Calculated properties

Formula	Space group	Theory	Remark	Calculated band-gap energy [eV]	experiment
MoN6Sc5	C2/m, No. 12	DFT (r2SCAN)	-	0.0	-
AsNaZn	P4/nmm, No. 129	G0W0 with spin-orbit coupling	-	1.3	-
AlO3Si	P-31m, No. 162	hybrid DFT (HSE06)	-	6.8	-
LaTe6Th	Amm2, No. 38	DFT (r2SCAN)	-	0.0	-
CaAl2Se2S2	R-3m	hybrid DFT (HSE06)	-	2.8	-
Co6DyFe5Ti	Imm2, No. 44	DFT (r2SCAN)	4f levels left out	0.0	-
Mg2CdTe3	Cc	hybrid DFT (HSE06)	-	2.6	-
wurtzite AlN	P63mc, No. 186	an optimally tuned hybrid	-	6.5	band gap = 6.2 eV (adamantine, 300 K)
SeSi	Pmna, No. 53	hybrid DFT (HSE06)	-	1.1	-
Cu2GeSe2Te2Zn	C2, No. 5	hybrid DFT (HSE06)	-	0.7	-
Ca2GeN4Pb	Pmn21, No. 31	hybrid DFT (HSE06)	-	1.4	-
CdGa9Sb9Se	R3m, No. 160	HSE06+D3	-	0.8	-